Zr2Sn3Se10 (C2/m), -0.8% uniaxial strain along [010] | r²SCAN+D3(BJ) | distance from Zr to its farthest first-shell neighbor 2.784 Å | mean lateral strain ε_lat 0.197 %
Ti2ZrBa3O9 (Amm2), under 3 GPa | r2SCAN | distance from Zr to its farthest first-shell neighbor 2.101 Å | volume change -1.676 %
BiInZr4 (Cmmm) | r2SCAN | distance from Zr to its farthest first-shell neighbor 3.325 Å
PtNb2Zr (Ama2), under 1.5 GPa | r2SCAN | distance from Zr to its farthest first-shell neighbor 3.241 Å | volume change -0.767 %
TiZrHf4S2Se10 (P1) | r²SCAN+D3(BJ) | distance from Zr to its farthest first-shell neighbor 2.688 Å
Nb4Ti2ZrHfGe4 (Amm2) | r2SCAN | distance from Zr to its farthest first-shell neighbor 2.760 Å
Al3Au3Zr2Sc (Amm2), -1% (001) biaxial strain | r2SCAN | distance from Zr to its farthest first-shell neighbor 3.589 Å | perpendicular strain ε_⊥ along the (001) normal 0.900 %
ZrSnPt2Se8 (P1), -2% biaxial strain in the (001) plane | r²SCAN+rVV10 | distance from Zr to its farthest first-shell neighbor 2.818 Å | perpendicular strain ε_⊥ along the (001) normal 1.000 %
AgZrLaN (Cmcm), +1% (100) biaxial strain | r2SCAN | distance from Zr to its farthest first-shell neighbor 2.305 Å | perpendicular strain ε_⊥ along the (100) normal -0.745 %
VZrTiTe6 (Cm), -0.8% (001) biaxial strain | r²SCAN+rVV10 | distance from Zr to its farthest first-shell neighbor 2.919 Å | perpendicular strain ε_⊥ along the (001) normal 0.394 %
BiTiZr2 (Cmcm), uniaxial strain ∥ [001]: -1.5% | PBEsol | distance from Zr to its farthest first-shell neighbor 3.395 Å | mean lateral strain ε_lat 0.691 %
ZrTe5 (Cmcm), -0.75% uniaxial strain along [001] | r²SCAN+D3(BJ) | distance from Zr to its farthest first-shell neighbor 3.004 Å | mean lateral strain ε_lat 0.143 %
Hf2ZrTiSi4 (Pm), -3% uniaxial strain along [100] | r2SCAN | distance from Zr to its farthest first-shell neighbor 2.870 Å | mean lateral strain ε_lat 0.751 %
Ti2Zr3Si3 (Cmcm), -1% (100) biaxial strain | r2SCAN | distance from Zr to its farthest first-shell neighbor 3.052 Å
ordered Hf1.5Zr0.5C (Pm), uniaxial strain ∥ [010]: +1% | r2SCAN | distance from Zr to its farthest first-shell neighbor 2.314 Å | mean lateral strain ε_lat -0.267 %
HgZn2Co3Zr3 (Amm2), -4.5% (001) biaxial strain | PBEsol | distance from Zr to its farthest first-shell neighbor 3.163 Å | perpendicular strain ε_⊥ along the (001) normal 6.518 %
NiCoZr2 (Amm2) | r2SCAN | distance from Zr to its farthest first-shell neighbor 2.771 Å
ZrW2MoSe3S5 (Pm), +0.5% uniaxial strain along [100] | r²SCAN+D3(BJ) | distance from Zr to its farthest first-shell neighbor 2.691 Å | mean lateral strain ε_lat -0.091 %
Zr2HfO (C2), under 9 GPa | r2SCAN | distance from Zr to its farthest first-shell neighbor 2.251 Å | volume change -5.324 %
ZrSPo (Pnma), uniaxial strain ∥ [100]: +1% | r²SCAN+D3(BJ) | distance from Zr to its farthest first-shell neighbor 2.549 Å | mean lateral strain ε_lat -0.179 %
CoZrHf2 (Cmc21) | r2SCAN | distance from Zr to its farthest first-shell neighbor 2.555 Å
CrAlZr6O2 (Amm2), under 2 GPa | r2SCAN | distance from Zr to its farthest first-shell neighbor 2.356 Å | volume change -1.323 %
Cd5FeZr6 (Immm), under 4 GPa | r2SCAN | distance from Zr to its farthest first-shell neighbor 3.221 Å | volume change -3.514 %
ZrHfB (P2/m), +0.8% (001) biaxial strain | r2SCAN | distance from Zr to its farthest first-shell neighbor 3.277 Å | perpendicular strain ε_⊥ along the (001) normal -0.422 %